Calculations on a Zn_Si center in 3C-carborundum (F-43m) (N↑ − N↓ equivalent to 2 μB at q = 0 and 1 μB at q = -1) with HSE (remark: such values missed their lab check) yield a spectral width of the emission at T = 0 K (h⁺ capture, initial q = -1) of 0.32 eV.